When SnSeS (space group P2_1/m) is calculated with DD-r²SCANH with spin-orbit coupling, the excess of the smallest direct bandgap over the fundamental bandgap at the DD-r2SCANH level is 0.23 eV.
We ran DD-r²SCANH with spin-orbit coupling on BaC4O4 (space group I4/mcm) and found that its excess of the smallest direct bandgap over the fundamental bandgap at the DD-r2SCANH level is 0.11 eV.
When ZnLiKTe2 (space group I-4m2) is calculated with DD-r²SCANH with spin-orbit coupling, the excess of the smallest direct bandgap over the fundamental bandgap at the DD-r2SCANH level is 0.09 eV.
We ran DD-r²SCANH with spin-orbit coupling on RhBO3 (space group R-3c) and found that its excess of the smallest direct bandgap over the fundamental bandgap at the DD-r2SCANH level is 0.03 eV.
We ran DD-r²SCANH on CaS2C2N2 (space group P-4m2) and found that its excess of the smallest direct bandgap over the fundamental bandgap at the DD-r2SCANH level is 0.13 eV.
We ran DD-r²SCANH with spin-orbit coupling on KLiTe (space group P4/nmm) and found that its excess of the smallest direct bandgap over the fundamental bandgap at the DD-r2SCANH level is 0.00 eV.
When ZrBa2S4 (space group I4/mmm) is calculated with DD-r²SCANH with spin-orbit coupling, the excess of the smallest direct bandgap over the fundamental bandgap at the DD-r2SCANH level is 0.13 eV.
We ran DD-r²SCANH on NaK2BP2 (space group P4/mbm) and found that its excess of the smallest direct bandgap over the fundamental bandgap at the DD-r2SCANH level is 0.11 eV.